Computed values

the gas-phase silylation PtCl2(CO)2 + SiH2Cl2 → Pt(SiHCl2)Cl(CO)2 + HCl
functional: transition-state theory with Eckart tunneling on ωB97M-V//ωB97X-D3(BJ)
remark: not checked against measurements; a lower saddle may exist
log10 of the high-pressure-limit rate constant (cm³ molecule⁻¹ s⁻¹) at 100 °C: -31.4
log10 of the high-pressure-limit rate constant (cm³ molecule⁻¹ s⁻¹) at 200 °C: -27.9
log10 of the high-pressure-limit rate constant (cm³ molecule⁻¹ s⁻¹) at 300 °C: -25.7
log10 of the high-pressure-limit rate constant (cm³ molecule⁻¹ s⁻¹) at 400 °C: -24.1